Computed values

RPBE run on CoSi2 (cobalt disilicide) (Fm-3m), (Re_i–v_Co) defect complex, in a hole beside the vacant site (remark: not checked against measurements) finished: formation energy referenced to Re substituting for Co = -0.07 eV, relative formation energy of Re (most stable site = 0) under extreme Co-rich conditions, at which a native defect forms at no energy cost = 1.02 eV, relative formation energy of Re (most stable site = 0) under extreme Si-rich conditions, at which a native defect forms at no energy cost = 0.07 eV, formation energy above that of the most favorable Re site, for chemical potentials at the middle of their allowed range = 0.52 eV